Simulation summary

formula  symmetry  functional  result
tetragonal NaPd2Si2  I4/mmm, No. 139  DFT (PBEsol)  phonon-limited resistivity at 300 K along the best direction 15.74 μΩ cm; ratio of the highest to the lowest resistivity by direction 1.02; phonon-limited resistivity at 77 K by Ziman's formula 2.46 μΩ cm; rise of the phonon-limited resistivity with temperature at 300 K 0.377 % per K; Drude lifetime of the electrons at 300 K 12.1 fs; plasma energy in PBEsol 5.05 eV
orthorhombic BiIO  Pnma, No. 62  r2SCAN+rVV10  net moment 0.00 μB/atom
AuBiAs6P8  Pnma  r2SCAN meta-GGA  calculated band gap 1.33 eV
Ca4Si9O19F6  P2  r2SCAN meta-GGA  electronic permittivity 2.32; lowest optical vibration at Γ 29 cm⁻¹; highest vibration at Γ, with the longitudinal shift 1249 cm⁻¹